{"formula": "reaction Ir(Me-amd)(CO)2(g) + 1/2 H2O2(g) → Ir(s) + CH3NC(CH3)NCH2(g) + 2 CO(g) + H2O(g)", "case": "Me-amd: N,N'-dimethylacetamidinate", "xc": "rev-vdW-DF2", "remark": "this method missed its lab check, putting depositions too far uphill", "electronic reaction energy [eV]": 0.83, "reaction free energy with each gas at 1 bar (200 °C) [eV]": -1.05, "reaction free energy with each gas at 1 bar (300 °C) [eV]": -1.40, "reaction free energy with each gas at 1 bar (400 °C) [eV]": -1.74}
{"formula": "reaction Ti(N(CH3)2)2Cl2(g) + Si2Cl6(g) + 3 H2(g) → TiSi2(s) + 2 CH3NCH2(g) + 8 HCl(g)", "xc": "optB88-vdW//rev-vdW-DF2", "remark": "this method missed its lab check, putting depositions too far uphill", "electronic reaction energy [eV]": 9.58, "reaction free energy with each gas at 1 bar (200 °C) [eV]": 5.80, "reaction free energy with each gas at 1 bar (300 °C) [eV]": 5.09, "reaction free energy with each gas at 1 bar (400 °C) [eV]": 4.39}
{"formula": "reaction MoHCp(CO)3(g) + 5 O2(g) → Mo(s) + 5 CO2(g) + 3 CO(g) + 3 H2(g)", "xc": "RPBE//rev-vdW-DF2", "remark": "this method missed its lab check, putting depositions too far uphill", "electronic reaction energy [eV]": -17.54, "reaction free energy with each gas at 1 bar (200 °C) [eV]": -21.00, "reaction free energy with each gas at 1 bar (300 °C) [eV]": -21.62, "reaction free energy with each gas at 1 bar (400 °C) [eV]": -22.25}
{"formula": "reaction Ru(Me-amd)2(CO)2(g) + SiH3CH3(g) → RuSi(s) + 2 CH3NCCH2(g) + 2 HCN(g) + 2 CO(g) + 4 H2(g) + CH4(g)", "case": "Me-amd: N,N'-dimethylacetamidinate", "xc": "optB88-vdW//rev-vdW-DF2", "remark": "this method missed its lab check, putting depositions too far uphill", "electronic reaction energy [eV]": 7.44, "reaction free energy with each gas at 1 bar (200 °C) [eV]": 0.37, "reaction free energy with each gas at 1 bar (300 °C) [eV]": -0.88, "reaction free energy with each gas at 1 bar (400 °C) [eV]": -2.13}